Crystal & Symmetry & Functional & WTiO$_{4}$–NbTiO$_{4}$ mixing energy (Cmmm endmembers as reference) [meV/atom] \\
\hline
orthorhombic NbWTi2O8 & Immm, orthorhombic & DFT (PBEsol) & -0.487 \\